Simulation summary

We ran LDA on Sc on the Ir site in Ba<sub>2</sub>IrO<sub>4</sub> (space group I4/mmm, #139) (1 in 5) (remark: doubtful: it includes the strain energy of another functional's geometry) and found that its substitution energy is -8.5 eV.
We ran HSE06 on Sr<sub>2</sub>MgS<sub>2</sub>Br<sub>2</sub> (space group I4/mmm, #139) and found that its density is 3.710 g/cm³, its mean distance to the nearest neighbour is 2.762 Å and its mean distance from Sr to its 14 nearest neighbours is 3.520 Å.